{"compound": "rhombohedral CoPd", "space_group": "R-3m", "system": "at p = 1.5 GPa", "method": "r2SCAN", "magnetization M [Bohr magnetons per atom]": 1.10, "experiment": "CoPd (Fm-3m) at ambient pressure: saturation moment per atom = 1.16 μB (extrapolated to 0 K and infinite field, magnetic induction)"}
{"compound": "cubic CuAlCr₄S₈", "space_group": "F-43m", "system": "at p = 12 GPa", "method": "PBEsol", "magnetization M [Bohr magnetons per atom]": 0.83}
{"compound": "cubic CoAu₃", "space_group": "Pm-3m", "method": "PBEsol", "remark": "not the ground state", "magnetization M [Bohr magnetons per atom]": 0.40}
{"compound": "monoclinic BaMnAsCl", "space_group": "Cm", "system": "+3.6% (001) biaxial strain", "method": "LDA", "magnetization M [Bohr magnetons per atom]": 0.00}